Computed values

According to vdW-DF-cx, an Al-on-Ge substitution (site 3 of 3) in Ge<sub>3</sub>Bi<sub>2</sub>Te<sub>6</sub> (No. 1) (substitution level 1/9) has a density of states within about 0.4 eV of the Fermi energy of 0.227 states/eV per atom.
At the r2SCAN+rVV10 level, a Sn-on-Ge substitution in CoNi<sub>3</sub>GeSi<sub>3</sub> (No. 146) (substitution level 1/4) shows a density of states within about 0.4 eV of the Fermi energy of 0.328 states/eV per atom.